Calculated properties

the C40 VSi2(0001) / 7 atomic planes of Ta-terminated rock-salt TaN(111) / C40 VSi2(0001) junction, listed from the bottom up, matched at 3:7:3 surface cells, strained by up to 3.1%, each crystal's close-packed rows turned from the last one's by 18° then 18° | r²SCAN (remark: this method missed its lab check; an idealized interface) | work of adhesion between the TaN and the upper VSi2 4.67 J/m²
polar orthorhombic (Pca21) ZrO2 with Ti on 6.25% of the cation sites, (001) film at -1% biaxial strain, one quasi-random Zr30Ti2O64 cell, uniform polarization reversal with the polar and spacer layers swapping roles | r²SCAN (remark: the same calculation in r2SCAN+rVV10 missed its lab check; real films switch at far lower fields) | E_c (intrinsic, max. path slope, forward) 9.7 MV/cm | intrinsic coercive field from the maximum slope of the switching path, backward 9.9 MV/cm
amorphous In-Ga oxide (In:Ga = 1:2), Ga atom (bonded to 5 O at 1.85 to 2.03 Å), defect-free, quenched sample 2 | r2SCAN with semicore states (remark: such values missed their lab check; a learned potential made the glass; the sign means little, as η is near 1) | ⁷¹Ga quadrupole coupling constant (C_Q) 10.0 MHz
Cl loss from adsorbed MoO(NH2)Cl3 to give MoO(NH2)Cl2* and Cl* on β-Mo2N(001) with Mo/N termination | harmonic transition-state theory on RPBE//rev-vdW-DF2 | log10 of the forward rate constant in s⁻¹ at 200 °C 11.4 | log10 of the forward rate constant in s⁻¹ at 300 °C 11.7 | log10 of the forward rate constant in s⁻¹ at 400 °C 11.9 | log10 of the reverse rate coefficient in s⁻¹ per surface site at 300 °C, for unit coverages of the reacting species 6.0
regular Si-O bond near the interface of nitrided SiO2 on Si(001), 0.9 Å into the amorphous SiO2 from interface 1, total charge 0, reaction: among the atoms of Si-O + H2, a step that breaks H-H and forms Si-H and O-H | RPBE (remark: one path at one site in one model; not checked against measurements) | E_FS − E_IS 2.38 eV
Cl substituting for Al at the Σ5 (210)[001] symmetric tilt grain boundary in L12 Al3Sc, one solute atom per 1.12 nm² | r²SCAN (remark: not checked against measurements) | lowest segregation energy, referenced to a substitutional site in bulk Al3Sc (negative values favour segregation) -1.52 eV
Si (Fd-3m), intrinsic stacking fault on (111), repeated every 44 Å | TASK on r2SCAN geometries (remark: not checked against measurements; a shift away from the gap comes only from the repetition) | calculated band gap reduction 0.028 eV | valence band edge shift with respect to the perfect crystal 0.065 eV | E_CBM − E_CBM(perfect crystal) 0.037 eV
α-cristobalite SiO2(101) with 4.9 single silanols per nm², reaction O-WCl4* + SiH4 → O-WHCl3* + SiH3Cl (ligand swap with a co-reactant; following O-H* + WCl5 → O-WCl4* + HCl; the grafted W is bonded to one O and one OH of the surface), 1.63 nm² cell | HSE06-D3(BJ)//r2SCAN+rVV10 with a ωB97M-V cluster correction (remark: not checked against measurements) | adsorption energy before reaction (negative if bound) -0.35 eV | energy change on going from the separated reactants to the separated products 0.09 eV | ΔE_rxn from the separated reactants to the adsorbed products, prior to desorption -0.31 eV | desorption energy of the gaseous product 0.40 eV